Computed values

HSE06 hybrid DFT gives InZn2Zr (space group P4/mmm, #123) a K0 of 97 GPa.
HSE06 hybrid DFT predicts that rhombohedral barium titanate (space group R3m, #160) (+2.4% isotropic strain within the (0001) plane) has a calculated smallest valence-to-conduction band gap at the same k-point of 4.564 eV. Measurements on unstrained BaTiO3 (tetragonal, P4mm) find a smallest direct gap of 3.13 eV (single crystal, 298 K, from k^2 extrapolation, optical absorption edge).
HSE06 hybrid DFT predicts that HgLi2SeSnTe3 (space group Cm, #8) ([010] axis strained by +2.4%, remaining dimensions unchanged) has a calculated VBM–CBM gap of 1.13 eV.
HSE06 hybrid DFT gives AlMoNi6 (space group P4/mmm, #123) a calculated VBM–CBM gap of 0.00 eV.
PET-OMAD-S (machine-learned potential) predicts that Ga2SbTe4 (space group I4/m, #87) has a K0 of 21 GPa.
HSE06 hybrid DFT predicts that HgMg4O6Zn (space group C2/m, #12) has a calculated smallest valence-to-conduction band gap at the same k-point of 2.938 eV.
SG4 predicts that SnTi (space group I4/mmm, #139) has a calculated VBM–CBM gap of 0.00 eV.
PBEsol+D3(BJ) predicts that Al2As2Cs2S (space group C2/m, #12) has a cell volume per atom of 27.3 Å³/atom.
PET-OMat-S (machine-learned potential) gives Ge4Pb7Si (space group P3m1, #156) a cell volume per atom of 33.9 Å³/atom.
DFT (PBEsol) gives Zn3Ge (space group Pm-3m) a formation enthalpy of 0.12 eV/atom.
DFT (PBEsol) gives AlPd5 (space group P4/mmm, #123) a cell volume per atom of 14.3 Å³/atom.
DFT-LDA gives SrMgAsH (space group P3m1) (remark: doubtful: it relaxed to a cell whose proportions differ from the given one's by over 8%) a lowest optical phonon frequency at Γ (imaginary shown as negative) of 35.48 cm⁻¹.
HSEsol predicts that AlCo3Mn2 (space group Cmmm, #65) (remark: doubtful; without LO-TO splitting) has an ω_max(Γ) of 366 cm⁻¹.
r2SCAN+D3(BJ)-ATM+SOC gives PtSSe (space group C2/m, #12) (+2.4% isotropic strain within the (100) plane) a total energy per atom referenced to zero strain of 14.81 meV atom⁻¹ and a mean in-plane normal stress in the tension-positive convention of 4.500 GPa.
HISS+SOC predicts that N3ScTi2 (space group P-3m1, #164) has a cell volume per atom of 9.8 Å³/atom.
DFT-LDA gives AuInSn (space group I4/mmm, #139) (remark: without LO-TO splitting) an ω_max(Γ) of 172 cm⁻¹.